DFT results

LAK on r2SCAN geometries predicts that an In atom (neighbours O at 2.07, 2.07, 2.10, 2.13 and 2.30 Å; nearest metal Zn at 2.82 Å; 2.6 Å from the defect) at an O vacancy holding one H (charge 0; as H on metal; the missing O was bonded to 2 In, 1 Ga and 1 Zn; nearest metals Zn at 2.0 Å, Ga at 2.2 Å, In at 2.6 Å, In at 2.9 Å and Ga at 3.2 Å) in a-InGaZnO4 (low density, 4.75 g/cc) (remark: not checked against measurements; a learned potential made the glass; the isotropic part lacks core polarization; this form is never the stable one in HSE06) has an isotropic part of the ¹¹⁵In hyperfine tensor of 305 MHz, a ¹¹⁵In A-tensor principal value (smallest by absolute value) of 298 MHz, a ¹¹⁵In hyperfine interaction along the principal axis of second-strongest coupling of 298 MHz and an A_max(¹¹⁵In) (hyperfine principal value of largest magnitude) of 318 MHz.